Calculated properties

When interstitial C next to interstitial N in 4H-SiC (P63mc) (4H polytype, charge 0, spin 1/2, about C1 symmetry, nucleus: C with 2 C at 1.43 to 1.50 Å and 1 Si at 1.72 Å, part of the defect and with the most spin) is calculated with PBEsol on HSE06 geometries (remark: this charge is never the stable one), the carbon-13 contact hyperfine coupling is 30.9 MHz, the anisotropic ¹³C HFC A_aniso (A∥ = A_iso + 2A_aniso) is 40.7 MHz and the site spin magnetisation (Voronoi-cell integration) is 0.406 electrons. When C on O's site in alpha-quartz SiO2 (P3221) (charge +1, spin 1/2, about C1 symmetry, nucleus: C with 1 O at 1.38 Å and 2 Si at 1.84 to 1.85 Å, part of the defect and with the most spin) is calculated with PBEsol on HSE06 geometries (remark: this charge is never the stable one), the carbon-13 contact hyperfine coupling is 79.5 MHz, the anisotropic ¹³C HFC A_aniso (A∥ = A_iso + 2A_aniso) is 62.1 MHz and the site spin magnetisation (Voronoi-cell integration) is 0.671 electrons. When the F_C defect in carbon (C) (Fd-3m) (charge -1, spin 1, about C3v symmetry, nucleus: C with 4 C at 1.46 to 1.55 Å, 1.46 Å from the atom with the most spin, mean of 3 alike) is calculated with r²SCAN on HSE06 geometries (remark: in a test radical the isotropic part was over 25% off the all-electron value), the carbon-13 contact hyperfine coupling is -10.9 MHz and the anisotropic ¹³C HFC A_aniso (A∥ = A_iso + 2A_aniso) is 0.61 MHz. We ran r²SCAN on HSE06 geometries on the C_B defect in c-boron nitride (charge 0, spin 1/2, about C3v symmetry, nucleus: C with 3 N at 1.46 Å, part of the defect and with the most spin) (remark: this charge is never the stable one; in a test radical the isotropic part was over 25% off the all-electron value) and found that its carbon-13 contact hyperfine coupling is 235 MHz and its anisotropic ¹³C HFC A_aniso (A∥ = A_iso + 2A_aniso) is 73.8 MHz. When the C_i defect in monoclinic zirconium oxide (P2_1/c) (charge +1, spin 1/2, about C1 symmetry, nucleus: C with 2 O at 1.40 Å and 2 Zr at 2.34 to 2.39 Å, part of the defect and with the most spin) is calculated with PBEsol on HSE06 geometries (remark: this charge is never the stable one), the carbon-13 contact hyperfine coupling is 78.8 MHz, the anisotropic ¹³C HFC A_aniso (A∥ = A_iso + 2A_aniso) is 52.6 MHz and the site spin magnetisation (Voronoi-cell integration) is 0.493 electrons. When a nearest-neighbor C_N–H_i pair in β-silicon nitride (P6_3/m) (charge -1, spin 1/2, on the N site with 3 Si at a mean 1.74 Å, about Cs symmetry, nucleus: C with 1 H at 1.11 Å and 3 Si at 1.82 Å, part of the defect, 3.66 Å from the atom with the most spin) is calculated with DD-PBE0 on HSE06 geometries (remark: this charge is never the stable one), the carbon-13 contact hyperfine coupling is -0.10 MHz, the anisotropic ¹³C HFC A_aniso (A∥ = A_iso + 2A_aniso) is 0.40 MHz and the site spin magnetisation (Voronoi-cell integration) is 0.019 electrons. We ran DD-PBE0 on HSE06 geometries on a nearest-neighbor C_Al–Vac_Al pair in α-aluminium oxide (R-3c) (charge +1, spin 3/2, about C1 symmetry, nucleus: C with 3 O at 1.28 to 1.29 Å, part of the defect, 6.51 Å from the atom with the most spin) (remark: a state with opposed spins is lower; the ground state is unsure) and found that its carbon-13 contact hyperfine coupling is 0.03 MHz, its anisotropic ¹³C HFC A_aniso (A∥ = A_iso + 2A_aniso) is 0.30 MHz and its site spin magnetisation (Voronoi-cell integration) is 0.000 electrons.